Computed values

## clean W(110), surface W atom (bonded to 10 W, and to 2 C of the adsorbate; 0.1 Å above the adsorbate-free surface's top heavy atom; one of 3 alike) beside intact adsorbed thiophene, θ = 0.88 nm⁻²
RPBE ΔSCF on r²SCAN+rVV10 geometries results
remark: its lab check passed, but had no case like this; at best metastable, as a reacted form is lower
tungsten 4f7/2 electron binding energy below the Fermi level after calibration against a single experimental peak: 31.22 eV
W 4f7/2 core-level shift with respect to the substrate line: -0.17 eV